formula & symmetry & theory & result \\
\hline
Th-Co compound Th$_{7}$Co$_{3}$ & P6$_{3}$mc & r2SCAN & cobalt electric field gradient (V$_{zz}$) 4.39 ×10²¹ V/m²; EFG asymmetry (Co) 0.91; absolute value of eQV_zz/h at the cobalt nucleus 44.6 MHz; highest NQR transition frequency for Co 8.70 MHz \\
C20H19F & P-1 & r2SCAN+rVV10 & fluorine electric field gradient (V$_{zz}$) 26.9 ×10²¹ V/m²; EFG asymmetry (F) 0.16 \\
Ra$_{2}$AgScO$_{4}$ (radium silver scandium oxide) & P4/mmm & r2SCAN & silver electric field gradient (V$_{zz}$) -25.8 ×10²¹ V/m²; EFG asymmetry (Ag) 0.00; radium electric field gradient (V$_{zz}$) 35.3 ×10²¹ V/m²; EFG asymmetry (Ra) 0.00; scandium electric field gradient (V$_{zz}$) 5.17 ×10²¹ V/m²; EFG asymmetry (Sc) 0.00 \\
tetragonal rubidium potassium vanadium oxide (RbK2VO4) & I-42m & r2SCAN & rubidium electric field gradient (V$_{zz}$) -6.56 ×10²¹ V/m²; EFG asymmetry (Rb) 0.00; absolute value of eQV_zz/h at the rubidium nucleus 21.2 MHz; highest NQR transition frequency for Rb 10.6 MHz; potassium electric field gradient (V$_{zz}$) 5.38 ×10²¹ V/m²; EFG asymmetry (K) 0.00 \\
MgCoBO$_{4}$ & Pnma & r2SCAN+U & magnesium electric field gradient (V$_{zz}$) 1.22 ×10²¹ V/m²; EFG asymmetry (Mg) 0.14; absolute value of eQV_zz/h at the magnesium nucleus 5.87 MHz; highest NQR transition frequency for Mg 1.75 MHz; cobalt electric field gradient (V$_{zz}$) 5.12 ×10²¹ V/m²; EFG asymmetry (Co) 0.52 \\
Sc-Rh-Ga-Al compound Sc$_{4}$RhGa$_{2}$Al & R$\bar{3}$m & r2SCAN & aluminum electric field gradient (V$_{zz}$) -0.45 ×10²¹ V/m²; EFG asymmetry (Al) 0.00; absolute value of eQV_zz/h at the aluminum nucleus 1.61 MHz; highest NQR transition frequency for Al 0.483 MHz \\
La-Pt-Ga-Al compound LaPtGa$_{2}$Al & Imm2 & r2SCAN & lanthanum electric field gradient (V$_{zz}$) 8.34 ×10²¹ V/m²; EFG asymmetry (La) 0.01; absolute value of eQV_zz/h at the lanthanum nucleus 41.6 MHz; highest NQR transition frequency for La 8.91 MHz; aluminum electric field gradient (V$_{zz}$) 3.22 ×10²¹ V/m²; EFG asymmetry (Al) 0.07 \\
CsRb$_{2}$Sb$_{2}$Br$_{9}$ & P$\bar{3}$m1 & r2SCAN+rVV10 & cesium electric field gradient (V$_{zz}$) 0.70 ×10²¹ V/m²; EFG asymmetry (Cs) 0.00; absolute value of eQV_zz/h at the cesium nucleus 0.058 MHz; highest NQR transition frequency for Cs 0.012 MHz; rubidium electric field gradient (V$_{zz}$) -0.069 ×10²¹ V/m²; EFG asymmetry (Rb) 0.00 \\
In(SO$_{4}$)(OH) & C2/c & r2SCAN & indium electric field gradient (V$_{zz}$) -14.1 ×10²¹ V/m²; EFG asymmetry (In) 0.25; absolute value of eQV_zz/h at the indium nucleus 263 MHz; highest NQR transition frequency for In 43.5 MHz; hydrogen electric field gradient (V$_{zz}$) 4.09 ×10²¹ V/m²; EFG asymmetry (H) 0.12 \\
Y-Pd-Ag compound YPd$_{2}$Ag$_{3}$ & P6/mmm & r2SCAN & yttrium electric field gradient (V$_{zz}$) 10.5 ×10²¹ V/m²; EFG asymmetry (Y) 0.00; palladium electric field gradient (V$_{zz}$) -4.99 ×10²¹ V/m²; EFG asymmetry (Pd) 0.00; absolute value of eQV_zz/h at the palladium nucleus 79.7 MHz; highest NQR transition frequency for Pd 23.9 MHz \\
TiTa$_{2}$S$_{4}$ (titanium tantalum sulfide) & C2/m & r2SCAN & titanium electric field gradient (V$_{zz}$) -1.96 ×10²¹ V/m²; EFG asymmetry (Ti) 0.17; absolute value of eQV_zz/h at the titanium nucleus 11.7 MHz; highest NQR transition frequency for Ti 2.50 MHz; tantalum electric field gradient (V$_{zz}$) -5.69 ×10²¹ V/m²; EFG asymmetry (Ta) 0.50 \\
NbS$_{4}$ (niobium sulfide) & C2/c & r2SCAN+rVV10 & niobium electric field gradient (V$_{zz}$) -3.69 ×10²¹ V/m²; EFG asymmetry (Nb) 0.43; absolute value of eQV_zz/h at the niobium nucleus 28.6 MHz; highest NQR transition frequency for Nb 4.69 MHz \\
GaVO2 & C2/m & r2SCAN+U & gallium electric field gradient (V$_{zz}$) 0.65 ×10²¹ V/m²; EFG asymmetry (Ga) 0.22; absolute value of eQV_zz/h at the gallium nucleus 2.69 MHz; highest NQR transition frequency for Ga 1.36 MHz; vanadium electric field gradient (V$_{zz}$) -6.31 ×10²¹ V/m²; EFG asymmetry (V) 0.95 \\
Hf$_{4}$RhN$_{2}$ (hafnium rhodium nitride) & Cmcm & r2SCAN & rhodium electric field gradient (V$_{zz}$) 12.9 ×10²¹ V/m²; EFG asymmetry (Rh) 0.65; nitrogen electric field gradient (V$_{zz}$) 0.41 ×10²¹ V/m²; EFG asymmetry (N) 0.40; absolute value of eQV_zz/h at the nitrogen nucleus 0.204 MHz; highest NQR transition frequency for N 0.173 MHz \\
willemite-type Zn$_{2}$GeO$_{4}$ & - & r2SCAN & germanium electric field gradient (V$_{zz}$) 1.84 ×10²¹ V/m²; EFG asymmetry (Ge) 0.61; absolute value of eQV_zz/h at the germanium nucleus 8.70 MHz; highest NQR transition frequency for Ge 1.40 MHz \\
ZnAuTe$_{2}$ (zinc gold telluride) & I$\bar{4}$2d & r2SCAN+rVV10 & zinc electric field gradient (V$_{zz}$) -0.26 ×10²¹ V/m²; EFG asymmetry (Zn) 0.00; absolute value of eQV_zz/h at the zinc nucleus 0.771 MHz; highest NQR transition frequency for Zn 0.231 MHz; tellurium electric field gradient (V$_{zz}$) 7.94 ×10²¹ V/m²; EFG asymmetry (Te) 0.65 \\
Sr2RhSb2 & C2/m & r2SCAN+rVV10 & rhodium electric field gradient (V$_{zz}$) 3.27 ×10²¹ V/m²; EFG asymmetry (Rh) 0.53 \\
Zn-In-Bi compound ZnIn$_{2}$Bi & P4/mmm & r2SCAN+rVV10 & zinc electric field gradient (V$_{zz}$) -0.53 ×10²¹ V/m²; EFG asymmetry (Zn) 0.00; absolute value of eQV_zz/h at the zinc nucleus 1.56 MHz; highest NQR transition frequency for Zn 0.467 MHz; bismuth electric field gradient (V$_{zz}$) -21.6 ×10²¹ V/m²; EFG asymmetry (Bi) 0.00 \\
Tl$_{2}$GeCl$_{2}$F$_{4}$ & C2/m & r2SCAN+rVV10 & chlorine electric field gradient (V$_{zz}$) 14.4 ×10²¹ V/m²; EFG asymmetry (Cl) 0.11; absolute value of eQV_zz/h at the chlorine nucleus 28.4 MHz; highest NQR transition frequency for Cl 14.2 MHz; fluorine electric field gradient (V$_{zz}$) 14.7 ×10²¹ V/m²; EFG asymmetry (F) 0.12 \\
Ta$_{4}$C$_{3}$N & Pm$\bar{3}$m & r2SCAN & carbon electric field gradient (V$_{zz}$) 0.13 ×10²¹ V/m²; EFG asymmetry (C) 0.00; nitrogen electric field gradient (V$_{zz}$) 0.00 ×10²¹ V/m² \\
RbGeIO$_{6}$ & P312 & r2SCAN & oxygen electric field gradient (V$_{zz}$) 13.7 ×10²¹ V/m²; EFG asymmetry (O) 0.62; absolute value of eQV_zz/h at the oxygen nucleus 8.50 MHz; highest NQR transition frequency for O 2.39 MHz \\
Sc-Rh-Zn compound Sc$_{4}$Rh$_{2}$Zn & R$\bar{3}$m & r2SCAN & rhodium electric field gradient (V$_{zz}$) 1.82 ×10²¹ V/m²; EFG asymmetry (Rh) 0.00; zinc electric field gradient (V$_{zz}$) -0.34 ×10²¹ V/m²; EFG asymmetry (Zn) 0.00; absolute value of eQV_zz/h at the zinc nucleus 0.993 MHz; highest NQR transition frequency for Zn 0.298 MHz \\
Fr$_{2}$KGdF$_{6}$ (francium potassium gadolinium fluoride) & P$\bar{1}$ & r2SCAN & francium electric field gradient (V$_{zz}$) -1.69 ×10²¹ V/m²; EFG asymmetry (Fr) 0.02; potassium electric field gradient (V$_{zz}$) 0.041 ×10²¹ V/m²; EFG asymmetry (K) 0.23; absolute value of eQV_zz/h at the potassium nucleus 0.060 MHz; highest NQR transition frequency for K 0.030 MHz \\
Mg-Cu-Ga compound Mg$_{2}$Cu$_{3}$Ga$_{4}$ & Fmmm & r2SCAN & magnesium electric field gradient (V$_{zz}$) -0.39 ×10²¹ V/m²; EFG asymmetry (Mg) 0.45; absolute value of eQV_zz/h at the magnesium nucleus 1.88 MHz; highest NQR transition frequency for Mg 0.543 MHz; gallium electric field gradient (V$_{zz}$) -6.81 ×10²¹ V/m²; EFG asymmetry (Ga) 0.72 \\
Ba$_{4}$O$_{3}$F & Pm$\bar{3}$m & r2SCAN & oxygen electric field gradient (V$_{zz}$) -0.89 ×10²¹ V/m²; EFG asymmetry (O) 0.00; absolute value of eQV_zz/h at the oxygen nucleus 0.548 MHz; highest NQR transition frequency for O 0.164 MHz; fluorine electric field gradient (V$_{zz}$) 0.00 ×10²¹ V/m² \\
Mg-Rh-Cu compound Mg$_{4}$RhCu & I422 & r2SCAN & magnesium electric field gradient (V$_{zz}$) -2.52 ×10²¹ V/m²; EFG asymmetry (Mg) 0.37; absolute value of eQV_zz/h at the magnesium nucleus 12.1 MHz; highest NQR transition frequency for Mg 3.54 MHz; rhodium electric field gradient (V$_{zz}$) -7.71 ×10²¹ V/m²; EFG asymmetry (Rh) 0.00 \\
BiNiIO$_{6}$ & P$\bar{3}$1c & r2SCAN & bismuth electric field gradient (V$_{zz}$) -9.49 ×10²¹ V/m²; EFG asymmetry (Bi) 0.01; absolute value of eQV_zz/h at the bismuth nucleus 96.8 MHz; highest NQR transition frequency for Bi 16.1 MHz; nickel electric field gradient (V$_{zz}$) 0.45 ×10²¹ V/m²; EFG asymmetry (Ni) 0.04 \\
InSAt & P2$_{1}$/c & r2SCAN+rVV10 & indium electric field gradient (V$_{zz}$) 7.52 ×10²¹ V/m²; EFG asymmetry (In) 0.38; absolute value of eQV_zz/h at the indium nucleus 140 MHz; highest NQR transition frequency for In 23.1 MHz; sulfur electric field gradient (V$_{zz}$) -7.01 ×10²¹ V/m²; EFG asymmetry (S) 0.60 \\
Sc-Rh-Al compound Sc$_{2}$Rh$_{3}$Al$_{9}$ & C2/c & r2SCAN & scandium electric field gradient (V$_{zz}$) -0.49 ×10²¹ V/m²; EFG asymmetry (Sc) 0.88; absolute value of eQV_zz/h at the scandium nucleus 2.63 MHz; highest NQR transition frequency for Sc 0.517 MHz \\
C$_{6}$H$_{8}$N$_{2}$O & P2$_{1}$/c & r2SCAN+rVV10 & oxygen electric field gradient (V$_{zz}$) -12.6 ×10²¹ V/m²; EFG asymmetry (O) 0.75; absolute value of eQV_zz/h at the oxygen nucleus 7.78 MHz; highest NQR transition frequency for O 2.15 MHz \\
Pb$_{2}$MnSnBr$_{8}$ (lead manganese tin bromide) & P2/m & r2SCAN+U+rVV10 & tin electric field gradient (V$_{zz}$) 3.03 ×10²¹ V/m²; EFG asymmetry (Sn) 0.64 \\
Cs2RbGaF6 & Fm-3m & r2SCAN & cesium electric field gradient (V$_{zz}$) 0.00 ×10²¹ V/m²; rubidium electric field gradient (V$_{zz}$) 0.00 ×10²¹ V/m²; gallium electric field gradient (V$_{zz}$) 0.00 ×10²¹ V/m²; fluorine electric field gradient (V$_{zz}$) 7.71 ×10²¹ V/m²; EFG asymmetry (F) 0.00 \\